First-principles data

Task: estimate the scalar-relativistic r²SCAN result for a free pair of neutral carbon and iron atoms (energetically most favorable electronic state identified).
Answer: highest occupied orbital energy (0.35 Å apart) -3.82 eV, highest occupied orbital energy (0.4 Å apart) -3.77 eV, highest occupied orbital energy (0.45 Å apart) -3.37 eV, highest occupied orbital energy (0.5 Å apart) -3.39 eV, highest occupied orbital energy (0.6 Å apart) -3.60 eV and highest occupied orbital energy (0.7 Å apart) -3.26 eV

Q: What does scalar-relativistic r²SCAN give for a free pair of neutral nitrogen and zinc atoms (energetically most favorable electronic state identified)?
A: The highest occupied orbital energy (1.5 Å apart) is -5.43 eV, the highest occupied orbital energy (1.6 Å apart) is -5.22 eV, the highest occupied orbital energy (1.8 Å apart) is -5.35 eV and the highest occupied orbital energy (2 Å apart) is -5.55 eV.

Q: What does scalar-relativistic r²SCAN give for an isolated pair of neutral He and Ca atoms (lowest electronic state found)?
A: The highest occupied orbital energy (0.6 Å apart) is -3.97 eV, the highest occupied orbital energy (0.7 Å apart) is -4.01 eV, the highest occupied orbital energy (0.8 Å apart) is -3.93 eV, the highest occupied orbital energy (0.9 Å apart) is -3.80 eV, the highest occupied orbital energy (1 Å apart) is -3.68 eV and the highest occupied orbital energy (1.1 Å apart) is -3.59 eV.

Task: estimate the scalar-relativistic r²SCAN result for a free pair of neutral palladium and cadmium atoms (energetically most favorable electronic state identified).
Answer: highest occupied orbital energy (1.4 Å apart) -4.14 eV, highest occupied orbital energy (1.5 Å apart) -4.15 eV, highest occupied orbital energy (1.6 Å apart) -4.33 eV, highest occupied orbital energy (1.8 Å apart) -4.65 eV, highest occupied orbital energy (2 Å apart) -4.69 eV and highest occupied orbital energy (2.2 Å apart) -4.61 eV

Task: estimate the scalar-relativistic r²SCAN result for a free pair of neutral fluorine and titanium atoms (energetically most favorable electronic state identified).
Answer: highest occupied orbital energy (0.9 Å apart) -2.43 eV, highest occupied orbital energy (1 Å apart) -2.13 eV, highest occupied orbital energy (1.1 Å apart) -3.62 eV, highest occupied orbital energy (1.2 Å apart) -3.74 eV, highest occupied orbital energy (1.3 Å apart) -3.87 eV and highest occupied orbital energy (1.4 Å apart) -2.54 eV

Task: estimate the scalar-relativistic r²SCAN result for an isolated pair of neutral Na and Ar atoms (lowest electronic state found).
Answer: highest occupied orbital energy (1.5 Å apart) -2.72 eV, highest occupied orbital energy (1.6 Å apart) -2.69 eV, highest occupied orbital energy (1.8 Å apart) -2.66 eV, highest occupied orbital energy (2 Å apart) -2.66 eV, highest occupied orbital energy (2.2 Å apart) -2.69 eV and highest occupied orbital energy (2.4 Å apart) -2.73 eV

Q: What does scalar-relativistic r²SCAN give for a free pair of neutral molybdenum and rhodium atoms (energetically most favorable electronic state identified)?
A: The highest occupied orbital energy (0.7 Å apart) is -4.30 eV, the highest occupied orbital energy (0.8 Å apart) is -3.65 eV, the highest occupied orbital energy (0.9 Å apart) is -4.05 eV, the highest occupied orbital energy (1 Å apart) is -4.18 eV, the highest occupied orbital energy (1.1 Å apart) is -3.58 eV and the highest occupied orbital energy (1.2 Å apart) is -3.64 eV.

Task: estimate the scalar-relativistic r²SCAN result for an isolated pair of neutral Fe and Y atoms (lowest electronic state found).
Answer: highest occupied orbital energy (2 Å apart) -3.25 eV

Q: What does scalar-relativistic r²SCAN give for a free pair of neutral chlorine and barium atoms (energetically most favorable electronic state identified)?
A: The highest occupied orbital energy (0.25 Å apart) is -3.57 eV, the highest occupied orbital energy (0.3 Å apart) is -3.85 eV, the highest occupied orbital energy (0.35 Å apart) is -3.81 eV, the highest occupied orbital energy (0.4 Å apart) is -3.80 eV, the highest occupied orbital energy (0.45 Å apart) is -4.58 eV and the highest occupied orbital energy (0.5 Å apart) is -4.00 eV.

Q: What does scalar-relativistic r²SCAN give for the Li–Li pair (neutral atoms, isolated) (energetically most favorable electronic state identified)?
A: The highest occupied orbital energy (0.6 Å apart) is -4.03 eV, the highest occupied orbital energy (0.7 Å apart) is -3.96 eV, the highest occupied orbital energy (0.8 Å apart) is -3.88 eV, the highest occupied orbital energy (0.9 Å apart) is -3.79 eV, the highest occupied orbital energy (1 Å apart) is -3.69 eV and the highest occupied orbital energy (1.1 Å apart) is -3.57 eV.

Q: What does scalar-relativistic r²SCAN give for an isolated pair of neutral Zn and Cs atoms (lowest electronic state found)?
A: The highest occupied orbital energy (3.5 Å apart) is -2.25 eV and the highest occupied orbital energy (3.75 Å apart) is -2.29 eV.

Q: What does scalar-relativistic r²SCAN give for a free pair of neutral rubidium and tungsten atoms (energetically most favorable electronic state identified)?
A: The highest occupied orbital energy (1.4 Å apart) is -3.61 eV, the highest occupied orbital energy (1.5 Å apart) is -3.10 eV, the highest occupied orbital energy (1.6 Å apart) is -2.74 eV, the highest occupied orbital energy (1.8 Å apart) is -3.00 eV, the highest occupied orbital energy (2 Å apart) is -3.32 eV and the highest occupied orbital energy (2.2 Å apart) is -3.42 eV.

Q: What does scalar-relativistic r²SCAN give for a free pair of neutral strontium and indium atoms (energetically most favorable electronic state identified)?
A: The highest occupied orbital energy (0.3 Å apart) is -4.11 eV, the highest occupied orbital energy (0.35 Å apart) is -3.46 eV, the highest occupied orbital energy (0.4 Å apart) is -3.30 eV, the highest occupied orbital energy (0.45 Å apart) is -3.78 eV, the highest occupied orbital energy (0.5 Å apart) is -3.90 eV and the highest occupied orbital energy (0.6 Å apart) is -3.28 eV.

Task: estimate the scalar-relativistic r²SCAN result for a free pair of neutral titanium and technetium atoms (energetically most favorable electronic state identified).
Answer: highest occupied orbital energy (1.2 Å apart) -2.98 eV, highest occupied orbital energy (1.3 Å apart) -3.09 eV, highest occupied orbital energy (1.4 Å apart) -3.26 eV, highest occupied orbital energy (1.5 Å apart) -3.46 eV, highest occupied orbital energy (1.6 Å apart) -3.68 eV and highest occupied orbital energy (1.8 Å apart) -4.26 eV

Q: What does scalar-relativistic r²SCAN give for an isolated pair of neutral Be and C atoms (lowest electronic state found)?
A: The highest occupied orbital energy (0.25 Å apart) is -11.83 eV, the highest occupied orbital energy (0.3 Å apart) is -11.67 eV, the highest occupied orbital energy (0.35 Å apart) is -11.45 eV, the highest occupied orbital energy (0.4 Å apart) is -11.18 eV, the highest occupied orbital energy (0.45 Å apart) is -10.86 eV and the highest occupied orbital energy (0.5 Å apart) is -10.50 eV.

Q: What does scalar-relativistic r²SCAN give for a free pair of neutral helium and vanadium atoms (energetically most favorable electronic state identified)?
A: The highest occupied orbital energy (0.6 Å apart) is -4.55 eV, the highest occupied orbital energy (0.7 Å apart) is -4.46 eV, the highest occupied orbital energy (0.8 Å apart) is -4.28 eV, the highest occupied orbital energy (0.9 Å apart) is -4.11 eV, the highest occupied orbital energy (1 Å apart) is -3.96 eV and the highest occupied orbital energy (1.1 Å apart) is -2.46 eV.